| compound | symmetry | system | theory | result |
|---|---|---|---|---|
| (1 0 5) tetragonal BaNi2As2 surface | I4/mmm | NM calculation | DFT-r2SCAN | E_surf 0.68 J m-2 |
| CsSb2S4 | P-1 | - | DFT-r2SCAN | cell volume per atom 30.0 Å3/atom |
| Ba24Ge7WO40 | I-4m2 | - | r2SCANh | E_form -2.71 eV atom⁻¹ |
| (1 1 2) Nb3Ru4Zn surface | P4/mmm | - | DFT-r2SCAN | E_surf 2.33 J m-2 |
| Ba15Cu8SnO24 | C2 | - | r2SCAN+U | density 6.26 g/cm3; E_hull (compound itself excluded from the hull) 81 meV/atom |
| Ag2BiCuSe4 | I-42m | - | r2SCAN+rVV10 | computed VBM–CBM gap 0.00 eV |
| NaSc4S5 | R-3m | - | DFT-r2SCAN | weighted surface energy γ̄ (Wulff shape) 0.58 J m-2; percentage of total facet area from the dominant form in the equilibrium morphology 93 %; flatness of the Wulff polyhedron 1.07; crystal elongation from the Wulff construction 1; sphericity of the equilibrium crystal shape 0.83; energy of formation for a particle 5 nanometres in size -1.976 eV atom⁻¹ |
| GaSnO2 | R-3m | (01-12) surface | DFT-r2SCAN | ΔE_ads of undissociated NH3 at the r²SCAN level -0.83 eV |